Computed values

Compound; Symmetry; Functional; Bulk modulus [GPa]
VIr₃; I4/mmm; HSE06; 363
Mn₅Ta; P6̄2m; SevenNet-0 (machine-learned potential); 250
Ca3SeO6; R-3; MACE-MPA-0 (machine-learned potential); 114
CaSn2Se3; P-3m1; SevenNet-0 (machine-learned potential); 50